Simulation summary

formula, symmetry, system, theory, remark, result
CdHgSSe, P3m1, -0.8% biaxial strain in the (0001) plane, DFT-r2SCAN, -, computed VBM–CBM gap 0.22 eV
Li13Pd2, P-1, -, PET-OMat-S (machine-learned potential), without LO-TO splitting, ω_max(Γ) 380 cm-1
BaBi2, C2/m, -, DFT-HSE06, doubtful, density of states within about 0.2 eV of the Fermi energy 0.396 states/eV per atom
Mo3WS6Se2, Imm2, pressure: 1 GPa, r²SCAN+D3(BJ), -, a-axis length 3.195 Å; length of lattice vector b 24.71 Å; unit cell dimension c 5.527 Å; ρ 6.256 g/cc; mean nearest-neighbour distance 2.417 Å; minimum first-shell coordination distance d_min of Se 2.514 Å
C4S6, P21/c, -, HSE06+D3, -, minimum first-shell coordination distance d_min of S 1.640 Å; longest S bond length in the first coordination shell 1.724 Å
FeI3, R-3, -, vdW-DF-cx, -, cell volume per atom 32.3 Å^3/atom
SnTl2SeTe, P21/m, -, DFT-r2SCAN, -, heat of formation -0.39 eV/atom
Pd6CoFe, P4/mmm, -, HSE03, -, net spin moment 0.98 μB per atom
Ti2MnS4, C2/m, pressure: 2 GPa, TM, -, computed VBM–CBM gap 0.00 eV
Ga6NSb5, P3m1, -, OFR2, -, density of states within about 0.4 eV of the Fermi energy 0.139 states/eV per atom
Cu3PbO4, Pc, -, DFT (LDA), -, net spin moment 0.00 μB per atom
Sn5SSe3Te, I4mm, -, DFT-r2SCAN, -, heat of formation -0.36 eV/atom
tetradymite Bi2Te2S, -, +6.75% [1-100]/[0001] shear strain, HSE06+D3, -, mean nearest-neighbour distance 2.997 Å; minimum first-shell coordination distance d_min of Te 3.010 Å; longest Te bond length in the first coordination shell 3.022 Å
Al3In3P4As2, P3m1, "+3% biaxial strain in (0001), no Poisson relaxation", DFT-HSE06, -, mean nearest-neighbour distance 2.498 Å; minimum first-shell coordination distance d_min of As 2.467 Å; longest As bond length in the first coordination shell 2.610 Å
NiRh6Mg, C2/m, -, DFT-r2SCAN, doubtful: it includes the strain energy of another functional's geometry, heat of formation -0.10 eV/atom
MnSbS2Br, C2/m, -, DFT-PBEsol, -, largest atomic spin magnetic moment 4.313 Bohr magnetons